Task: estimate the DFT (r2SCAN) result for CuP2O6 (C2/c).
Answer: mean Bader charge (Cu) 1.37 e, mean Bader charge (P) 3.89 e and mean Bader charge (O) -1.52 e

Q: What does DFT (r2SCAN) give for tetragonal Ta2NbO6 (P42/mnm)?
A: The mean Bader charge (Ta) is 2.81 e, the mean Bader charge (Nb) is 2.07 e and the mean Bader charge (O) is -1.28 e.